Computed values

[LAK on r²SCAN geometries] 3C-SiC (F-43m) with S on 3.12% of the Si sites (1.5×10²¹ cm⁻³), periodic array of neutral dopants, at the undoped r2SCAN lattice, site symmetry 3m, no spin-orbit coupling (remark: not checked against measurements; the conduction band edge is ill-defined): shift on doping of the fourth-lowest level into which the conduction band edge splits = 1.276 eV, spectral weight of the fourth-lowest level into which the conduction band edge splits = 7 %